First-principles data

Ba4Nb4O11 (space group P4/mmm)
functional: linear response in r2SCAN
EPC constant λ calculated with r2SCAN: 0.19